DFT results

| Formula | Space group | Case | Theory | Result |
|---|---|---|---|---|
| monoclinic TiGeSi | No. 15 | (001) surface plane, film 4.4 angstroms in thickness | PBE | density of states within about 0.2 eV of the Fermi level 0.721 states/eV per atom |
| Mg3ZnO4 | Pm-3m | neutral O vacancy (next to 6 Mg), 32-atom cell | HSE06@PBE | calculated widest gap near the Fermi level 2.156 eV; calculated gap between filled and empty levels 2.156 eV |